DFT results

Crystal	Space group	Case	Functional	Remark	Result
Al3InAs4	#215	Cd substituting for Al, an ordered alloy	r²SCAN with HSE06 band edges	may be too deep; only probably shallow; this method missed its lab check	(0/−1) acceptor level above the valence band 0.19 eV; (0/−1) acceptor level below the conduction band 1.96 eV
O vacancy near the interface of monoclinic HfO2(001) on amorphous SiO2	-	0.5 Å into the monoclinic HfO2 from interface 2, total charge 0, reaction: the O vacancy + H2 → 2 H on its cations	DFT-r2SCAN	one path at one site in one model; not checked against measurements	apparent activation energy relative to the separated neutral site and gas-phase H2 1.43 eV; relative energy of the final state (zero: separated neutral site and H2 gas molecule) -1.08 eV
amorphous InGaO_x (In/Ga = 1/1)	-	O atom (bonded to 3 In and 1 Ga; to 2 In and 1 Ga without the defect; 3.78 Å from the defect) at interstitial H (charge -1; as a hydroxyl; nearest metals Ga at 2.4 Å, In at 2.5 Å, In at 2.6 Å, Ga at 2.6 Å and Ga at 2.8 Å)	DFT-r2SCAN	such values missed their lab check; a learned potential made the glass; it may ionize in a larger cell; metals trap two of the electrons, and in HSE06 such forms are almost never as stable as charge +1; includes a lasting rearrangement of the glass	NQCC C_Q for ¹⁷O -3.40 MHz; electric field gradient asymmetry parameter 0.71
monoclinic HfO2(010) between Mo(110) electrodes	-	Mo atom (bonded to 1 H at 1.78 Å and 10 Mo at 2.69 to 3.15 Å; bonded to the added H; in the electrode's outer plane) at H on O's site (1.8 Å into the monoclinic HfO2(010) from the electrode's outer plane) in a stack	r²SCAN ΔSCF	atoms' shifts narrowly missed their lab check; one small model of the interface; atoms move off their sites	Fermi-level-referenced Mo 3d5/2 binding energy (calibrated with one measured line) 227.96 eV; E_B(Mo 3d) − mean E_B(Mo 3d, defect-free electrode interior) -0.18 eV
ZrCp(NMe2)3 adsorbed on amorphous HfO2 with 6.7 F per nm²	-	coverage 0.84 per nm², intact	ωB97M-V//r²SCAN+rVV10	not checked against measurements; one small patch, and a learned potential made the glass; the surface is metastable, as it has a lower form	E_ads (negative for stable adsorption) -2.70 eV
NH3(ads) → NH2(ads) + H(ads) on chd-precovered (1.2 nm⁻²) Ru(10-15)	-	1.69 nm² cell, chd: 1,3-cyclohexadiene	harmonic transition-state theory on RPBE//rev-vdW-DF2	any barrier to entering the layer is left out	log10 of the reactive sticking coefficient at 300 °C, neglecting site blocking by the layer -7.5
Ti2AlN	P63/mmc	Cr migration by the interstitial mechanism	RPBE on r²SCAN geometries	-	Cr magnetic moment at the saddle point 2.53 μ_B
bare rutile SnO2(110)	-	ordered monolayer of the carboxylic acid C7H6O2 (R-COOH → RCOO* + H*, R = phenyl, H* on a surface anion)	optB88-vdW on rev-vdW-DF2 geometries	this kind of calculation missed its lab check; sensitive to the slab's thickness	packing density with the lowest energy per molecule among 2.33, 3.11 and 4.66 2.33 molecules/nm²